First-principles data

Compound & Case & Theory & Remark & Result \\
\hline
gas-phase reaction Ir(cod)Cp → IrCp + cod & cod: 1,5-cyclooctadiene & CCSD(T)//PBE0-D3(BJ) & not checked against measurements & ΔH_rxn at 298 K 508.3 kJ mol⁻¹ \\
gas-phase reaction SiCl3(OMe) → SiHCl3 + HCHO & - & CCSD(T)//PBE0-D3(BJ) & not checked against measurements & heat of reaction at 298 K (ΔH, negative if exothermic) 197.0 kJ mol⁻¹ \\
vapor-phase SiH4 addition to MoO2Br2 producing MoH(O)(SiH3O)Br2 & - & PW6B95-D3(BJ)//ωB97X-D3(BJ) & not checked against measurements & heat of reaction ΔH at 298 K -44.5 kJ mol⁻¹ \\
the gas-phase reaction ZnCl(NEtMe) → ZnCl(NHMe) + C2H4 & - & ωB97M(2)//PBE0-D3(BJ) & not checked against measurements & heat of reaction at 298 K (ΔH, negative if exothermic) 86.9 kJ mol⁻¹ \\
gas-phase reaction BMe2(NEtMe) → BMe2(NHMe) + C2H4 & - & ωB97M-V//PBE0-D3(BJ) & not checked against measurements & heat of reaction at 298 K (ΔH, negative if exothermic) 73.4 kJ mol⁻¹; Gibbs free energy change of the reaction at 298 K and 1 bar 25 kJ mol⁻¹; Gibbs free energy change of the reaction at 500 K and 1 bar -8 kJ mol⁻¹; Gibbs free energy change of the reaction at 700 K and 1 bar -42 kJ mol⁻¹ \\
homogeneous gas reaction in which Ta(CH3)3Cl2 and Si2H6 swap ligands to yield TaH(CH3)3Cl and SiH3SiH2Cl & - & PBE0-D3(BJ)//ωB97X-D3(BJ) & not checked against measurements & heat of reaction ΔH at 298 K 95.7 kJ mol⁻¹ \\
gas-phase reaction WOF → WO + F & - & PBE0-D3(BJ) & spin-orbit coupling is treated only roughly; a ground state's spin is unsure & ΔH_rxn at 298 K 582.8 kJ mol⁻¹; ΔrS(298 K, 1 bar) 97 J/(mol K) \\
gas-phase reaction Mo(N(CH3)2)4 → Mo(CH3NCH2)(N(CH3)2)2 + HN(CH3)2 & - & rev-vdW-DF2//PBE0-D3(BJ) & not checked against measurements & ΔH_rxn at 298 K 157.7 kJ mol⁻¹ \\
gas-phase reaction Lu(NMe2)3 → LuH(NMe2)2 + MeN=CH2 & - & CCSD(T)//PBE0-D3(BJ) & not checked against measurements & heat of reaction at 298 K (ΔH, negative if exothermic) 182.8 kJ mol⁻¹ \\
gas-phase protolysis Ir(MeCp)(chd) + CH3OH → Ir(CH3O)(chd) + MeCpH & MeCpH: 1-methylcyclopentadiene, chd: 1,3-cyclohexadiene & ωB97M-V//ωB97X-D3(BJ) & this method missed its lab check on transition metals' reaction enthalpies & heat of reaction ΔH at 298 K 179.7 kJ mol⁻¹; reaction free energy ΔG at 100 °C and 1 bar 168.6 kJ mol⁻¹; reaction free energy ΔG at 200 °C and 1 bar 166.1 kJ mol⁻¹; reaction free energy ΔG at 300 °C and 1 bar 163.7 kJ mol⁻¹; reaction free energy ΔG at 400 °C and 1 bar 161.4 kJ mol⁻¹ \\
the gas-phase oxidative addition RhCl(PF3)2 + SiH4 → RhH(SiH3)Cl(PF3)2 & - & PW6B95-D3(BJ)//ωB97X-D3(BJ) & the same calculation in ωB97M-V missed its lab check on transition metals' reaction enthalpies & heat of reaction ΔH at 298 K -77.5 kJ mol⁻¹ \\
the gas-phase ligand exchange TiCl4 + AlI3 → TiCl3I + AlClI2 & - & r²SCAN-D4//ωB97X-D3(BJ) & not checked against measurements & heat of reaction ΔH at 298 K -1.0 kJ mol⁻¹ \\
gas-phase reaction Si(nPr)(OMe)3 + H2O → Si(OH)(OMe)3 + C3H8 & - & ωB97M-V//PBE0-D3(BJ) & - & heat of reaction at 298 K (ΔH, negative if exothermic) -111.1 kJ mol⁻¹; Gibbs free energy change of the reaction at 298 K and 1 bar -116 kJ mol⁻¹; Gibbs free energy change of the reaction at 500 K and 1 bar -121 kJ mol⁻¹; Gibbs free energy change of the reaction at 700 K and 1 bar -126 kJ mol⁻¹ \\
gas-phase reaction PH2(OiPr) → PH + iPrOH & - & CCSD(T)//PBE0-D3(BJ) & not checked against measurements & heat of reaction at 298 K (ΔH, negative if exothermic) 211.0 kJ mol⁻¹ \\
gas-phase reaction Ta(NtBu)H(NEt2)2 → Ta(NtBu)(NEt2) + HNEt2 & - & ωB97M-V//PBE0-D3(BJ) & not checked against measurements & heat of reaction at 298 K (ΔH, negative if exothermic) 337.1 kJ mol⁻¹; Gibbs free energy change of the reaction at 298 K and 1 bar 277 kJ mol⁻¹; Gibbs free energy change of the reaction at 500 K and 1 bar 235 kJ mol⁻¹; Gibbs free energy change of the reaction at 700 K and 1 bar 195 kJ mol⁻¹ \\
gas-phase reaction BH2OCH(CH2N(CH3)2)(CH3) → BH2OCHCH2N(CH3)2 + CH3 & - & CCSD(T)//PBE0-D3(BJ) & not checked against measurements & ΔH_rxn at 298 K 346.9 kJ mol⁻¹ \\